Calculated properties

formula  space group  case  theory  remark  ²⁷Al Fermi contact coupling A_iso [MHz]  b(²⁷Al) = (A_∥ − A_iso)/2 [MHz]
w-AlN  -  nitrogen vacancy next to a scandium-on-aluminum substitution, charge 0, spin 1/2, about Cs symmetry, nucleus: Al with 4 N at 1.86 to 1.90 Å, 3.26 Å from the atom with the most spin, mean of 2 alike  DD-PBE0 on HSE06 geometries  the isotropic part lacks core polarization  9.57  0.80
alpha-Al₂O₃  R3̄c  tantalum-on-aluminum substitution, charge -1, spin 3/2, about C3 symmetry, nucleus: Al with 6 O at 1.87 to 1.99 Å, 2.69 Å from the atom with the most spin  PBEsol on HSE06 geometries  the isotropic part lacks core polarization  0.17  1.19